Simulation summary

Sc3ZrSn2 (space group Cmmm, #65) was studied in r²SCAN, where its σ_abs/V for a small spherical nanoparticle in water at λ = 400–700 nm equals 16 μm²/μm³ and its σ_abs/V for a small spherical nanoparticle in water at λ = 700–1350 nm equals 5.5 μm²/μm³.

Ti2IrPdCu2In2 (space group P-4m2, #115) was studied in r²SCAN, where its σ_abs/V for a small spherical nanoparticle in water at λ = 400–700 nm equals 13 μm²/μm³ and its σ_abs/V for a small spherical nanoparticle in water at λ = 700–1350 nm equals 4.4 μm²/μm³.

Ag3Zn (space group C2/m, #12) was studied in r²SCAN, where its σ_abs/V for a small spherical nanoparticle in water at λ = 400–700 nm equals 28 μm²/μm³ and its σ_abs/V for a small spherical nanoparticle in water at λ = 700–1350 nm equals 0.82 μm²/μm³.

Sc5Ni4Zn (space group P4/mmm, #123) was studied in r²SCAN, where its σ_abs/V for a small spherical nanoparticle in water at λ = 400–700 nm equals 20 μm²/μm³ and its σ_abs/V for a small spherical nanoparticle in water at λ = 700–1350 nm equals 10 μm²/μm³.

La2MgPt3P4 (space group P-4m2, #115) was studied in r²SCAN, where its σ_abs/V for a small spherical nanoparticle in water at λ = 400–700 nm equals 14 μm²/μm³ and its σ_abs/V for a small spherical nanoparticle in water at λ = 700–1350 nm equals 7.0 μm²/μm³.

Within r²SCAN, Ca2Rh2Zn15 (space group R-3m, #166) is found to have a σ_abs/V for a small spherical nanoparticle in water at λ = 400–700 nm of 16 μm²/μm³ and a σ_abs/V for a small spherical nanoparticle in water at λ = 700–1350 nm of 3.0 μm²/μm³.

AgAu4 (space group C2/m) was studied in r²SCAN, where its σ_abs/V for a small spherical nanoparticle in water at λ = 400–700 nm equals 35 μm²/μm³ and its σ_abs/V for a small spherical nanoparticle in water at λ = 700–1350 nm equals 0.75 μm²/μm³.

Tm4Os7Ge6 (space group Im-3m, #229) was studied in r²SCAN, where its σ_abs/V for a small spherical nanoparticle in water at λ = 400–700 nm equals 12 μm²/μm³ and its σ_abs/V for a small spherical nanoparticle in water at λ = 700–1350 nm equals 5.1 μm²/μm³.

Within r²SCAN, ScRu2Ga (space group Fm-3m, #225) is found to have a σ_abs/V for a small spherical nanoparticle in water at λ = 400–700 nm of 19 μm²/μm³ and a σ_abs/V for a small spherical nanoparticle in water at λ = 700–1350 nm of 5.1 μm²/μm³.

ZrRhAu2 (space group I4/mmm, #139) was studied in r²SCAN, where its σ_abs/V for a small spherical nanoparticle in water at λ = 400–700 nm equals 6.1 μm²/μm³ and its σ_abs/V for a small spherical nanoparticle in water at λ = 700–1350 nm equals 2.8 μm²/μm³.

LaMg5Pt2 (space group Immm, #71) was studied in r²SCAN, where its σ_abs/V for a small spherical nanoparticle in water at λ = 400–700 nm equals 26 μm²/μm³ and its σ_abs/V for a small spherical nanoparticle in water at λ = 700–1350 nm equals 3.9 μm²/μm³.

Within r²SCAN, CaLa2Ni4In2 (space group C2/m, #12) is found to have a σ_abs/V for a small spherical nanoparticle in water at λ = 400–700 nm of 18 μm²/μm³ and a σ_abs/V for a small spherical nanoparticle in water at λ = 700–1350 nm of 6.0 μm²/μm³.

CaNi6Sn6 (space group Immm, #71) was studied in r²SCAN, where its σ_abs/V for a small spherical nanoparticle in water at λ = 400–700 nm equals 13 μm²/μm³ and its σ_abs/V for a small spherical nanoparticle in water at λ = 700–1350 nm equals 6.0 μm²/μm³.

Within r²SCAN, Ti3MoZn (space group Cmcm, #63) is found to have a σ_abs/V for a small spherical nanoparticle in water at λ = 400–700 nm of 11 μm²/μm³ and a σ_abs/V for a small spherical nanoparticle in water at λ = 700–1350 nm of 3.4 μm²/μm³.

Ca2CuSi (space group R3m, #160) was studied in r²SCAN+rVV10, where its σ_abs/V for a small spherical nanoparticle in water at λ = 400–700 nm equals 35 μm²/μm³ and its σ_abs/V for a small spherical nanoparticle in water at λ = 700–1350 nm equals 8.3 μm²/μm³.

Within r²SCAN, Gd2TcGa6 (space group Fm-3m, #225) is found to have a σ_abs/V for a small spherical nanoparticle in water at λ = 400–700 nm of 11 μm²/μm³ and a σ_abs/V for a small spherical nanoparticle in water at λ = 700–1350 nm of 6.9 μm²/μm³.